We ran hybrid DFT (HSE06) on Y4GaN5 (Immm) and found that its volume per atom is 14 Å³/atom.